First-principles data

PBEsol run on Mo5C2 (C2/c), dilute Ag solute finished: ΔH_sol(Ag on Mo site) = 2.02 eV, enthalpy of solution of Ag substituting for Mo at the solubility limit = 2.02 eV, Ag_Mo defect relaxation volume ΔV_rel = 2.1 Å³